Calculated properties

| formula | symmetry | theory | min. optical phonon freq. at Γ (imag. as negative) [cm^-1] |
|---|---|---|---|
| YHBrI | #164 | rev-vdW-DF2 | 17.98 |
| ZrTaV2O6 | #146 | MACE-MPA-0 (machine-learned potential) | 130.0 |
| CrMn3 | #221 | DFT (r2SCAN) | 184.1 |
| BaMgAl3 | #119 | DFT (r2SCAN) | 109.9 |